Computed values

At the ωB97M-V with measured sublimation enthalpies level, the reaction WO2Cl2(g) + 3/8 (CH3)2NNH2(g) → W(s) + 3/4 CO2(g) + 3/8 N2(g) + 2 HCl(g) + 1/2 H2O(g) (remark: this method missed its lab check) shows a reaction enthalpy at 298 K of 0.28 eV.
According to ωB97M(2) with measured sublimation enthalpies, the reaction Ni(Me-amd)2(g) + 4 Zn(C2H5)2(g) → Ni(s) + 4 Zn(g) + 10 C2H4(g) + 4 HCN(g) + 7 H2(g) (Me-amd: N,N'-dimethylacetamidinate) (remark: the same calculation in ωB97M-V missed its lab check) has a reaction enthalpy at 298 K of 14.44 eV.